- bixbyite In2O3 (Ia-3), Zr on In's site next to a vacancy of In, charge -1, spin 1/2, on the In site with 6 O at a mean 2.18 Å and the In site with 6 O at a mean 2.19 Å, about C1 symmetry, nucleus: In with 6 O at 2.06 to 2.30 Å, 2.3 Å from the atom with the most spin: DD-PBE0 on HSE06 geometries (remark: this charge is never the stable one) indium-115 quadrupole coupling constant eQV_zz/h 118 MHz, net unpaired spin inside the atomic Voronoi polyhedron -0.006 electrons
- amorphous ternary oxide containing indium and gallium in a mole ratio of 1 to 2, In atom (bonded to 6 O; 3.10 Å from the defect) at interstitial H (charge -1; as H on metal; nearest metals In at 1.8 Å, Ga at 2.3 Å, Ga at 2.5 Å, In at 3.0 Å and In at 3.1 Å): LAK on r2SCAN geometries (remark: such values missed their lab check, which had only other elements; a learned potential made the glass; usually not the lowest form at this charge) nuclear quadrupole interaction constant C_Q(¹¹⁵In) 244 MHz
- first-formed intermediate in the aqueous reaction of HF with the SiCN model cluster SiF3-N(CH3)2 that cleaves the silicon–nitrogen bond, 3 further explicit waters, etchant at 1 mol/L, associative path; at this point: adduct: B3LYP-D4/C-PCM Si–N_LG distance (LG: leaving group) 1.751 angstrom
- the reaction Al(CH3)2F* → Al(CH3)F* + CH3* on Al-terminated Ni2Al3(10-11): rev-vdW-DF2 (remark: this method puts whole depositions too far uphill) reaction energy at infinite separation of the adsorbed species -0.22 eV
- amorphous In-Ga-Zn oxide (In:Ga:Zn = 1:4:1), Ga atom (bonded to 4 O; 2.78 Å from the defect) at an O vacancy holding two H (charge 0; as two H on metals; the missing O was bonded to 1 In, 1 Ga and 1 Zn; nearest metals Zn at 2.1 Å, Ga at 2.2 Å, In at 2.6 Å, Ga at 2.8 Å and Zn at 3.1 Å): HSE06 on r2SCAN geometries (remark: such values missed their lab check; a learned potential made the glass; the sign means little, as η is near 1) ⁷¹Ga quadrupole coupling constant (C_Q) 13.3 MHz
- tantalum nitride (P-6m2, no. 187), vacancy-mediated migration of osmium, on the Ta sublattice, in a pair with one Ta vacancy: r2SCAN meta-GGA (remark: not checked against measurements; activation energies built on it missed their lab check) Em in the (001) plane 4.11 eV, upper bound on the 3D migration barrier 5.06 eV, highest saddle-point energy for solute jumps, relative to the most stable solute–vacancy pair 3.71 eV
- Al7BN8 (Cm, no. 8), molybdenum interstitial defect, atomically ordered alloy: HSE06 hybrid DFT (remark: a lower state may be missing; this method missed its lab check on levels) zero-phonon line for electron capture in charge state +1 2.76 eV, lattice reorganization energy λ (e⁻ capture, initial q = +1) 0.78 eV, average phonon energy for electron capture in charge state +1 106 meV, lower bound on the electron–phonon coupling strength (Huang–Rhys S) for electron capture at defect charge +1 7.3, classical electron capture barrier ΔEb (initial charge +1) 1.27 eV, emission peak energy for radiative electron capture in charge state +1 1.99 eV
- Mo (Im-3m), randomly placed Cu atoms on Mo sites, 6.0 per 100 lattice sites: r2SCAN on PBEsol geometries approximate percentage of the projected density of states at EF on Mo atoms 96 %, approximate percentage of the projected density of states at EF on Cu atoms 4 %
- Ta2N (P-3m1), free-standing 1.17 nm thick (01-11) film, 15 atomic layers, both faces Ta-terminated and cut 0.18 Å above the next N layer, 300 K, current along [11-2-3]: r2SCAN meta-GGA (remark: not checked against measurements) Sharvin conductance per unit width with EF shifted by -0.2 eV 6.96 G₀/nm, Sharvin conductance per unit width with EF shifted by -0.1 eV 7.41 G₀/nm, Sharvin conductance per unit width with EF shifted by +0.1 eV 10.1 G₀/nm, Sharvin conductance per unit width with EF shifted by +0.2 eV 10.3 G₀/nm
- Ir(CH2CHCH2)2 + O → Ir(CH2CHCH2)(CH2CCH2) + OH reaction with all species adsorbed on Ir(111): RPBE//rev-vdW-DF2 activation energy relative to the separately adsorbed reactants 1.25 eV
- Ge(110) with one H on every top Ge atom after H→Br exchange of 8.8 per nm², removal of one surface atom as GeBr(g), 1.36 nm² surface cell: rev-vdW-DF2//r2SCAN+rVV10 (remark: not checked against measurements; a rebuilt layer, which a real surface needn't reach; an upper bound) energy cost of removal at the easiest site found, with any ligands abstracted from the surface 3.23 eV
- the reaction H2* + Br* → HBr* + H* on Sc/Si-terminated ScSi(010) (axes c < a < b): optB88-vdW//rev-vdW-DF2 (remark: not checked against measurements) reaction energy at infinite separation of the adsorbed species 2.10 eV
- manganese substituting for silicon at the Σ3 (112)[1-10] symmetric tilt grain boundary in fluorite CoSi2, most energetically favourable site, 1 impurity atom per 1.04 nm²: r2SCAN meta-GGA distance from the Mn solute to the nearest Si atom 2.40 angstrom, distance from the Mn solute to the nearest Co atom 2.41 angstrom, net atomic charge of the Mn solute (Bader) 0.66 e, magnetic moment of the Mn solute (Hirshfeld) 3.24 μ_B, Mn solute Voronoi volume 13.4 Å³
- O vacancy near the interface of HfO2/SiO2 on Si(001) (model 2), a-SiO2, 2.8 Å from interface 3, the 2nd SiO2/HfO2 interface, site with 2 Si neighbours: HSE06 hybrid DFT (remark: one site in one model) net spin moment, q = 0 0.00 μ_B, closest Si–Si distance across the vacancy at charge 0 2.45 angstrom
- OH-terminated amorphous SiO2 (4.1 OH nm⁻²), band of the bend of OH bonded to Si (mixed with the Si-O stretch of OH bonded to Si; 3 modes per cell) at the reacting site after the step O-H* + O-HfBr3* → (O)2HfBr2* + HBr (earlier: HfBr4 binds at O-H and loses Br as HBr), cell area 1.5 nm²: DFT (PBEsol) (remark: not checked against measurements; one small patch, and a learned potential made the glass; the product may have lower forms; less sure, as it couples to atoms that were held) IIR per cell (E ⊥ surface) 77 km/mol
- O-terminated TiN(111) (1 ML of O on the sites of the next N layer, with H on one third of the O atoms), F atom (bonded to C; one of 2 alike) of intact adsorbed CF2, coverage 1.08 × 10¹⁴ cm⁻²: RPBE ΔSCF on r2SCAN+rVV10 geometries (remark: not checked against measurements; an idealized termination; at best metastable, as a reacted form is lower) F 1s BE shift (after adding the work function of the surface without adsorbates, reference: F attached to C in CF2 vapor) -5.25 eV